We ran r²SCAN on CaTe2O5 (space group Pbcn) and found that its theoretical min. direct gap (incl. SOC) is 3.16 eV.
We ran r²SCAN on Fe₅Ge₂ (space group P6₃cm) and found that its D(E_F) is 0.51 per eV per atom.